Computed values

* Y-type hexaferrite BaZnFe$_{6}$O$_{11}$: DFT-HSE06 calculated band gap 2.64 eV
* C$_{5}$H$_{15}$NO$_{6}$P$_{2}$ (space group No. 2): DFT-HSE06 calculated band gap 7.97 eV
* NiFeBr$_{6}$ (space group No. 12): DFT-HSE06 calculated band gap 0.00 eV
* Cu3AuIn (space group Imma): DFT-r2SCAN calculated band gap 0.00 eV
* Rb$_{2}$CrCl$_{5}$ (space group No. 123): DFT-HSE06 calculated band gap 2.97 eV
* GdO2 (space group C2/m): DFT-HSE06 calculated band gap 5.50 eV
* BaPdCuGa$_{2}$ (space group No. 129): DFT-r2SCAN calculated band gap 0.00 eV
* Li$_{2}$UTi$_{2}$Se$_{6}$ (space group No. 12): DFT-HSE06 calculated band gap 1.02 eV
* AgCuF$_{3}$ (space group No. 127): DFT-r2SCAN calculated band gap 0.00 eV
* Zr$_{4}$NiCu (space group No. 97): DFT-r2SCAN calculated band gap 0.00 eV
* murdochite-type Mg$_{6}$MnO$_{8}$: DFT-HSE06 calculated band gap 4.52 eV
* KMnCl$_{4}$ (space group No. 15): DFT-HSE06 calculated band gap 2.36 eV
* FrHBrCl (space group Pm): DFT-HSE06 calculated band gap 5.50 eV
* MgPdPt (space group No. 62): DFT-r2SCAN calculated band gap 0.00 eV
* Ba$_{2}$PtZn$_{2}$ (space group No. 12): DFT-r2SCAN calculated band gap 0.00 eV
* BaCaGa4O8 (space group Imm2): DFT-HSE06 calculated band gap 4.93 eV
* Na2TlPuCl8 (space group P2/m): DFT-HSE06 calculated band gap 1.97 eV
* Ca$_{2}$CoFeO$_{6}$ (space group No. 2): DFT-HSE06 calculated band gap 0.16 eV
* BaNiSn$_{2}$Ge (space group No. 107): DFT-HSE06 calculated band gap 0.00 eV
* Ti$_{8}$Zn$_{2}$C$_{3}$N$_{3}$ (space group No. 164): DFT-r2SCAN calculated band gap 0.00 eV
* TlUS$_{3}$ (space group No. 221): r2SCAN+rVV10 calculated band gap 1.06 eV
* Sn3AsSe2 (space group I4/mmm): r2SCAN+rVV10 calculated band gap 0.00 eV
* Cs$_{2}$Co$_{3}$F$_{8}$ (space group No. 12): r2SCAN+U calculated band gap 3.66 eV
* V6NS2 (space group C2/m): DFT-HSE06 calculated band gap 0.00 eV
* C$_{10}$H$_{8}$Cl$_{2}$Fe (space group No. 15): r2SCAN+rVV10 calculated band gap 3.04 eV
* RaMn2Am2O7 (space group I4/mmm): DFT-HSE06 calculated band gap 0.00 eV
* Li2ZnSiO4 (space group P21/c): DFT-HSE06 calculated band gap 5.85 eV
* CaLa$_{4}$Y$_{4}$ (space group No. 2): DFT-r2SCAN calculated band gap 0.00 eV
* Bi3SbTe6 (space group R-3m): GW (G₀W₀@r2SCAN) calculated band gap 0.76 eV
* BaGaSiH (space group No. 156): DFT-HSE06 calculated band gap 1.00 eV
* Li$_{3}$Mn$_{2}$Br$_{8}$ (space group No. 12): DFT-HSE06 calculated band gap 0.00 eV
* six-layer hexagonal barium ruthenate: DFT-HSE06 calculated band gap 0.00 eV